Computed values

We ran PBE+D3 on ordered Zn0.5Hg0.5Se0.5Te0.5 (Pmm2, #25) (under biaxial strain of +0.5% in the (100) plane) and found that its strain energy is 0.257 meV/atom and its half-trace of the in-plane stress tensor (compression negative) is 0.415 GPa.
When c-Hf3N4 is calculated with MACE-MPA-0 (machine-learned potential), the lowest zone-center optical phonon frequency (negative if imaginary) is 92.36 cm-1.
We ran PBEsol on ordered W0.5Mo0.5GeSi (P4/mmm, #123) and found that its c33 is 451.2 GPa, its c44 is 183.0 GPa, its isotropic Poisson ratio (VRH) is 0.176, its polycrystalline P-wave velocity is 6.776 km s⁻¹, its polycrystalline transverse sound velocity is 4.250 km s⁻¹ and its Debye characteristic temperature from elastic data is 576.6 K.
We ran PBE on HfZrNi2Sn2 (R3m) (-1% uniaxial strain along [0001]) and found that its calculated minimum direct band gap is 0.905 eV.